First-principles data

otherwise H-covered Si(110), band of the bend of GeH bonded to Si (one mode per cell) at the reacting site after the step GeH3* → GeH* + H2(g) (at two bonded surface atoms (Si-GeH3 and Si-H)), 1.3 nm² cell
functional: DFT (PBEsol)
remark: the product may have lower forms
harm. freq.: 507 cm⁻¹

a-SiO2 (4.1 OH/nm²), loss peak (mostly the bend of OH bonded to Si) in the infrared difference spectrum (after less before, reacting groups only, field normal to the surface, 20 cm-1 line width) of the step O-H* + Hf(NEtMe)4 → O-Hf(NEtMe)3* + HNEtMe, simulation cell of 1.5 nm²
functional: r2SCAN+rVV10
remark: such values missed their lab check in r2SCAN+rVV10; one small patch, and a learned potential made the glass; the product may have lower forms
harm. freq.: 1144 cm⁻¹

β-Si3N4 in P63/m, Mg on Si's site, charge -1, Cs symmetry, local vibrational mode: the 3rd highest of 3, mostly of atoms other than the defect's Mg, in a phonon gap
functional: r2SCAN meta-GGA
remark: its lab check passed, but had no case like this; may lie within the host's longitudinal optical band
harm. freq.: 758 cm⁻¹
harmonic mode frequency ω (defect Mg as ²⁶Mg instead of ²⁴Mg): 756 cm⁻¹

(-111) facet of monoclinic HfO2 hydroxylated to 2.3 terminal and 2.3 bridging OH sites per nm², band of the O-H stretch of hydrogen-bonded OH bonded to two Hf (one mode per cell) at the reacting site after the step O-H* + O-HfCl3* → (O)2HfCl2* + HCl (earlier: HfCl4 binds at O-H and loses Cl as HCl), simulation cell of 1.3 nm²
functional: DFT (PBEsol)
remark: such values missed their lab check in r2SCAN+rVV10; the product may have lower forms
harm. freq.: 2685 cm⁻¹